First-principles data

When Ni substituting for Hf in baddeleyite-type hafnium dioxide (total magnetic moment 2 μB for q = +2 and 1 μB for q = +1) is calculated with r2SCAN (remark: the same atoms are lower as another defect; one charge would lose its carrier to a band), the mass-weighted atomic displacement between the relaxed +2 and +1 charge states is 2.31 amu^½ Å and the largest single-atom relaxation between charge states +2 and +1 is 0.13 Å.